DFT results

| Compound | System | Method | Remark | Mean Zn nearest-neighbour bond length [angstrom] | off-centre displacement of zinc [angstrom] | Average bond length of the replaced host atom before doping [angstrom] |
|---|---|---|---|---|---|---|
| heavily doped InAs (F-43m) with 1.56% substitution of In by Zn ([Zn] = 2.8×10²⁰ cm⁻³) | periodic array of neutral dopants, at the undoped r2SCAN+rVV10 lattice, site symmetry -43m | r²SCAN | not checked against measurements | 2.476 | 0.00 | 2.634 |